First-principles data

Calculations on Ag1 F6 Sr1 (space group P1̄, No. 2) with DFT-r2SCAN yield a Weiss temperature θ_W of -32 K.
With r2SCAN+U+rVV10, we obtain for Br6 K1 Ti1 Tl2 (space group P1̄, No. 2) a Weiss temperature θ_W of 0.050 K.
With r2SCAN+U, we obtain for langbeinite-type K₂Be₃Mn₂F₁₂ a Weiss temperature θ_W of -1.2 K.
Calculations on B2 Bi1 Fe1 O6 (space group R3̄, No. 148) with r2SCAN+U yield a Weiss temperature θ_W of -49 K.
With DFT-r2SCAN, we obtain for Fr2 Se2 Te1 V1 (space group C2/m, No. 12) a Weiss temperature θ_W of -281 K.
Calculations on Ag2 Rh1 S6 V2 (space group P1̄, No. 2) with DFT-r2SCAN (remark: With all its spins parallel, the crystal lies 96 meV per spin above this order in r2SCAN, which is far more than in the model. So its spins don't follow the model, and none of these values can be relied on) yield a Weiss temperature θ_W of 374 K.
With DFT-r2SCAN, we obtain for O4 Rb2 Tc1 (space group Pnma, No. 62) a Weiss temperature θ_W of 2.5 K.
With r2SCAN+U, we obtain for Fe1 Li4 O12 Sb1 W2 (space group P1, No. 1) a Weiss temperature θ_W of -85 K.
With r2SCAN+U, we obtain for In1 Ni1 O6 Te1 (space group P4₂nm, No. 102) a Weiss temperature θ_W of -28 K.
Experiment gives Cu3Zn(OH)6Cl2 (R-3m) a Curie-Weiss temperature of -300 K (herbertsmithite, approximate value). With r2SCAN+U, we obtain for herbertsmithite (Cu₃Zn(OH)₆Cl₂) a Weiss temperature θ_W of -102 K.
Calculations on Ag1 F6 H1 Mn1 (space group P1, No. 1) with r2SCAN+U yield a Weiss temperature θ_W of -295 K.
Calculations on C1 Cr2 Rh1 (space group R3m, No. 160) with DFT-r2SCAN (remark: With all its spins parallel, the crystal lies 44 meV per spin above this order in r2SCAN, which is far less than in the model. So its spins don't follow the model, and none of these values can be relied on) yield a Weiss temperature θ_W of -390 K.